DFT results

ZrN (Fm-3m), dissolved Cd, rich limits set by the pure elements or spontaneous vacancies, ignoring other compounds
functional: PBEsol on r2SCAN geometries
remark: not checked against measurements
activation energy for interstitial diffusion at equilibrium under Zr-rich conditions, referenced to the most stable site: 9.11 eV
activation energy for interstitial diffusion at equilibrium under N-rich conditions, referenced to the most stable site: 12.09 eV

HfB2 (P6/mmm), dissolved Co, rich limits set by the pure elements or spontaneous vacancies, ignoring other compounds
functional: optB86b-vdW on r2SCAN geometries
remark: not checked against measurements; may not be converged with the cell's size; this route is in doubt
activation energy for interstitial diffusion at equilibrium under Hf-rich conditions, referenced to the most stable site: 6.98 eV
activation energy for interstitial diffusion at equilibrium under B-rich conditions, referenced to the most stable site: 6.68 eV

W (Pm-3n), Pd impurity
functional: r2SCAN
remark: this method missed its lab check
activation energy for interstitial diffusion at equilibrium, referenced to the most stable site: 7.38 eV

TaN (P-6m2), Ir impurity, element-rich limits at μi = μi(pure element) or where a vacancy formation energy reaches zero, other compounds neglected
functional: r2SCAN
remark: not checked against measurements
activation energy for interstitial diffusion at equilibrium under Ta-rich conditions, referenced to the most stable site: 9.66 eV
activation energy for interstitial diffusion at equilibrium under N-rich conditions, referenced to the most stable site: 12.31 eV

Ni3Si (Pm-3m), dissolved Ge, rich limits set by the pure elements or spontaneous vacancies, ignoring other compounds
functional: optB86b-vdW on r2SCAN geometries
remark: not checked against measurements
activation energy for interstitial diffusion at equilibrium under Ni-rich conditions, referenced to the most stable site: 5.31 eV
activation energy for interstitial diffusion at equilibrium under Si-rich conditions, referenced to the most stable site: 4.13 eV

IrO2 (P42/mnm), Na impurity, element-rich limits at μi = μi(pure element) or where a vacancy formation energy reaches zero, other compounds neglected
functional: r2SCAN
remark: not checked against measurements
activation energy for interstitial diffusion at equilibrium under Ir-rich conditions, referenced to the most stable site: 1.18 eV
activation energy for interstitial diffusion at equilibrium under O-rich conditions, referenced to the most stable site: 4.03 eV

Ti5Si3 (P63/mcm), Ir impurity, element-rich limits at μi = μi(pure element) or where a vacancy formation energy reaches zero, other compounds neglected
functional: RPBE on r2SCAN geometries
remark: not checked against measurements; this route is in doubt
activation energy for interstitial diffusion at equilibrium under Ti-rich conditions, referenced to the most stable site: 2.18 eV
activation energy for interstitial diffusion at equilibrium under Si-rich conditions, referenced to the most stable site: 2.11 eV

NbSi2 (P6222), Zn impurity, element-rich limits at μi = μi(pure element) or where a vacancy formation energy reaches zero, other compounds neglected
functional: RPBE on r2SCAN geometries
remark: not checked against measurements
activation energy for interstitial diffusion at equilibrium under Nb-rich conditions, referenced to the most stable site: 3.98 eV
activation energy for interstitial diffusion at equilibrium under Si-rich conditions, referenced to the most stable site: 3.19 eV